[r²SCAN] Zn2BaH6 in C2/m: computed E_g^dir = 3.33 eV
[HSE] SrKBO3 in P6_3/mmc: computed E_g^dir = 4.54 eV, computed SOC-corrected band gap = 4.54 eV
[HSE] Rb3La2PuTe6 in C2/m: computed E_g^dir = 2.23 eV
[HSE] LiGe3SbTe5 in R3m: computed E_g^dir = 1.07 eV, computed SOC-corrected band gap = 0.66 eV, computed smallest same-k valence-to-conduction gap with SOC = 0.75 eV
[HSE] PdAcKO3 in C2/m: computed E_g^dir = 2.46 eV, computed SOC-corrected band gap = 1.97 eV, computed smallest same-k valence-to-conduction gap with SOC = 2.45 eV
[r2SCAN+U] PbNiSe2O6 in Cmc2_1: computed E_g^dir = 3.87 eV, computed SOC-corrected band gap = 3.59 eV
[HSE] double perovskite FeMn2SbO6: computed E_g^dir = 2.77 eV, computed SOC-corrected band gap = 2.72 eV
[HSE] KTmSiS4 in P21 (remark: 4f levels left out): computed E_g^dir = 4.00 eV
[GW (G0W0 from r2SCAN)] orthorhombic Y2TiO5 in Pnma: computed E_g^dir = 5.96 eV, Z factor at the valence band edge = 0.76, Z(CBM) = 0.75, computed SOC-corrected band gap = 5.78 eV, computed smallest same-k valence-to-conduction gap with SOC = 5.96 eV
[HSE] LiBaMnO3 in Cmcm: computed E_g^dir = 3.13 eV
[HSE] C12H18O5 in Pc: computed E_g^dir = 4.70 eV, computed SOC-corrected band gap = 4.70 eV
[HSE] Pb5Ge3O11 in P3: computed E_g^dir = 3.59 eV, computed SOC-corrected band gap = 3.39 eV, computed smallest same-k valence-to-conduction gap with SOC = 3.43 eV [lab value: band gap 3.2 eV (single crystal, approximate)]
[HSE] C9H24CoNP2S in P-1: computed E_g^dir = 4.17 eV, computed SOC-corrected band gap = 4.10 eV
[HSE] Mn3Cr3O8 in C2/m: computed E_g^dir = 2.66 eV
[HSE] CH3NH3SnBr3 in Pm: computed E_g^dir = 1.27 eV, computed SOC-corrected band gap = 1.00 eV, computed smallest same-k valence-to-conduction gap with SOC = 1.00 eV
[HSE] NiTlIO6 in P312: computed E_g^dir = 0.87 eV
[HSE] VMgLa2O6 in P2_1/c: computed E_g^dir = 2.79 eV
[HSE] NpBeSrN3 in P2_1/m: computed E_g^dir = 2.66 eV
[HSE] Mo2TmSbO9 in C2/c (remark: 4f levels left out): computed E_g^dir = 4.25 eV, computed SOC-corrected band gap = 4.19 eV, computed smallest same-k valence-to-conduction gap with SOC = 4.24 eV
[GW (G0W0 from r2SCAN)] TiP2S6 in Fdd2: computed E_g^dir = 2.64 eV, Z factor at the valence band edge = 0.73, Z(CBM) = 0.68
[HSE] CdGa2TeSe3 in P1: computed E_g^dir = 2.18 eV, computed SOC-corrected band gap = 2.04 eV, computed smallest same-k valence-to-conduction gap with SOC = 2.04 eV
[HSE] C6H7Cl2N in P-1: computed E_g^dir = 3.78 eV, computed SOC-corrected band gap = 3.76 eV
[HSE] Sr2CeUO6 in P21/c: computed E_g^dir = 3.06 eV
[HSE] K4O2Br3 in C2/c: computed E_g^dir = 2.81 eV
[HSE] C8H12Cu2O8P2 in P2_1/c: computed E_g^dir = 3.03 eV
[HSE] Fe4Mn9O24 in Cm: computed E_g^dir = 2.37 eV
[r2SCAN+rVV10] C15H19NO2 in P-1: computed E_g^dir = 4.75 eV
[r2SCAN+rVV10] TlS3Br in P-1: computed E_g^dir = 1.94 eV, computed SOC-corrected band gap = 1.79 eV
[r2SCAN+U+rVV10] Ga2MnI2Cl6 in C2/m: computed E_g^dir = 3.17 eV, computed SOC-corrected band gap = 2.96 eV
[r2SCAN+rVV10] C8H6FNO in P2_1: computed E_g^dir = 3.43 eV
[HSE] Rb2TcCl6 in Fm-3m: computed E_g^dir = 3.30 eV
[HSE] CdK2SiO4 in Pca2_1: computed E_g^dir = 4.49 eV, computed SOC-corrected band gap = 4.41 eV